[RPBE] AlOs (Pm3̄m), Os on the Al site (Os(Al)) (remark: it's magnetic in only some functionals): local magnetic moment of the Os defect atom along the cell's = 0.93 μB
[DFT-PBEsol] Al₃Os₂ (I4/mmm), Os on the Al site (Os(Al)), crystallographic Al site with multiplicity 4 and Wyckoff letter e (remark: it's magnetic in only some functionals): local magnetic moment of the Os defect atom along the cell's = 0.00 μB